How well do first-principles methods describe PuVO3 (Pnma)?

Density
- calculated, r2SCAN+U: 9.66 g/cm³
- measured: 9.39 g/cm³ (orthorhombic)
- measured: 9.465 g/cm³ (perovskite, from unit-cell volume)